First-principles data

Crystal, System, Method, Remark, Result
substitutional chlorine impurity (Cl_O) in low-density (5.24 g cm⁻³) amorphous InGaZnO₄, site mean, HISS, a learned potential made the glass; not checked against measurements, reaction energy ΔE for V_O (charge 0) + ½Cl₂ → filled site (charge +1) with E_F at the conduction band minimum (negative if favourable) -2.13 eV; reaction energy ΔE for V_O (charge +2) + ½Cl₂ → filled site (charge +1) with E_F at the conduction band minimum (negative if favourable) -3.15 eV
Cl occupying the oxygen site in amorphous 5:1:6 In-Ga-Zn oxide, site mean, HISS, a learned potential made the glass; not checked against measurements, reaction energy ΔE for V_O (charge 0) + ½Cl₂ → filled site (charge +1) with E_F at the conduction band minimum (negative if favourable) -1.73 eV; reaction energy ΔE for V_O (charge +2) + ½Cl₂ → filled site (charge +1) with E_F at the conduction band minimum (negative if favourable) -2.16 eV
substitutional nitrogen impurity (N_O) in an amorphous oxide of In and Zn in the atomic ratio 2:1, "O site originally coordinated by three In at 2.11, 2.14 and 2.16 Å and one Zn at 2.39 Å", DFT-r2SCAN, "a learned potential made the glass; not checked against measurements, and a related check on crystals missed; one site in one model; in a larger cell the conduction band may take its electrons", reaction energy ΔE for V_O (charge 0) + ½N₂ → filled site (charge -1) with E_F at the conduction band minimum (negative if favourable) 1.62 eV; reaction energy ΔE for V_O (charge +2) + ½N₂ → filled site (charge -1) with E_F at the conduction band minimum (negative if favourable) 3.85 eV
N occupying the oxygen site in amorphous 3:1:1 In-Ga-Zn oxide, O site originally coordinated by Ga (1.83 Å) and two In (2.07 and 2.20 Å), HSE06 (relaxed in HSE06), "a learned potential made the glass; not checked against measurements, and a related check on crystals missed; one site in one model", reaction energy ΔE for V_O (charge 0) + ½N₂ → filled site (charge -1) with E_F at the conduction band minimum (negative if favourable) 1.49 eV; reaction energy ΔE for V_O (charge +2) + ½N₂ → filled site (charge -1) with E_F at the conduction band minimum (negative if favourable) 1.31 eV
F on O's site in amorphous In-Ga-Zn oxide (In:Ga:Zn = 2:3:1), "at an O site originally bonded to Ga at 1.88 Å, Ga at 2.02 Å, Zn at 2.12 Å, In at 2.22 Å", DFT-r2SCAN, a learned potential made the glass; not checked against measurements; one site in one model, reaction energy ΔE for V_O (charge 0) + ½F₂ → filled site (charge +1) with E_F at the conduction band minimum (negative if favourable) -5.10 eV; reaction energy ΔE for V_O (charge +2) + ½F₂ → filled site (charge +1) with E_F at the conduction band minimum (negative if favourable) -4.26 eV
substitutional nitrogen impurity (N_O) in an amorphous oxide of In and Ga in the atomic ratio 1:1, "O site, d(In–O) = 2.05, 2.06, 2.09 Å in the defect-free cell", DFT-r2SCAN, "a learned potential made the glass; not checked against measurements, and a related check on crystals missed; one site in one model", reaction energy ΔE for V_O (charge 0) + ½N₂ → filled site (charge -1) with E_F at the conduction band minimum (negative if favourable) 1.22 eV; reaction energy ΔE for V_O (charge +2) + ½N₂ → filled site (charge -1) with E_F at the conduction band minimum (negative if favourable) 0.57 eV
F occupying the oxygen site in amorphous 1:3:6 In-Ga-Zn oxide, at an O site with original bond lengths of 1.82 and 1.83 Å (Ga–O) and 1.98 Å (Zn–O), DFT-r2SCAN, a learned potential made the glass; not checked against measurements; one site in one model, reaction energy ΔE for V_O (charge 0) + ½F₂ → filled site (charge +1) with E_F at the conduction band minimum (negative if favourable) -3.97 eV; reaction energy ΔE for V_O (charge +2) + ½F₂ → filled site (charge +1) with E_F at the conduction band minimum (negative if favourable) -4.78 eV
N occupying the oxygen site in amorphous 1:1:4 In-Ga-Zn oxide, O site originally coordinated by Ga (1.82 Å) and two Zn (1.90 and 1.94 Å), DFT-HSE06, "a learned potential made the glass; not checked against measurements, and a related check on crystals missed; one site in one model", reaction energy ΔE for V_O (charge 0) + ½N₂ → filled site (charge -1) with E_F at the conduction band minimum (negative if favourable) 0.37 eV; reaction energy ΔE for V_O (charge +2) + ½N₂ → filled site (charge -1) with E_F at the conduction band minimum (negative if favourable) -0.27 eV